tetragonal Hf₂NiAg₃ (P4mm), (110) facet, 9.7-Å-thick slab by AM05 => magnetic moment per atom 0.00 μB/atom
orthorhombic V₁₁Mo (Immm), (001) facet, 6.3-Å-thick slab by HSE (remark: doubtful: it includes the strain energy of another functional's geometry) => surface energy per unit area 2.82 J/m^2
cubic Sc₆Ga₂N (Fm3̄m), zinc substituting for gallium, on 1 of 8 sublattice sites by GGA-PBEsol => substitution energy E_sub 0.77 eV
hexagonal UCuGa (P6₃/mmc), (101̄0) facet, 15.8-Å-thick slab by PBEsol+SOC => surface energy per unit area 1.39 J/m^2
trigonal Cd₂ZnSSe₂ (P3m1), (112̄0) facet, 8.3-Å-thick slab by HSE => computed E_gap 2.55 eV
HfAu₄Ga, thin (100)-oriented layer, t_film ≈ 7 Å, surface ∥ parent {110}_tet, Pd replacing the outermost Au by HSE => computed E_gap 0.00 eV
monoclinic FeTeO₃F (P2₁/c) by GGA-PBEsol (remark: not the ground state) => magnetic moment per atom 0.83 μB/atom
tetragonal magnesium acetylide (P4₂/mnm), arsenic substituting for magnesium, on 1 of 16 sublattice sites by r²SCAN (remark: doubtful: the cell's symmetry or starting geometry may have kept it from a lower structure) => computed maximum gap around the Fermi energy 0.957 eV, computed E_LUMO − E_HOMO 0.957 eV
monoclinic NbCuTe₂ (P2₁/m), (001) facet, 6.9-Å-thick slab by HSE => computed E_gap 0.00 eV
hexagonal Cs₂AgAuTe₂ (P6̄m2), strontium substituting for cesium, on 1 of 8 sublattice sites by optB88-vdW (remark: doubtful: it includes the strain energy of another functional's geometry) => substitution energy E_sub 0.03 eV
monoclinic W₂Mo₃S₄Se₆ (Cm), neutral selenium on the tungsten site (next to 2 S and 4 Se), 30-atom simulation cell, with respect to the elemental phases by r2SCAN+rVV10 (remark: doubtful: it includes the strain energy of another functional's geometry) => energy of formation 5.31 eV
orthorhombic Zr₂VN₃ (Immm), (010) facet, 6.7-Å-thick slab by r²SCAN => magnetic moment per atom 0.17 μB/atom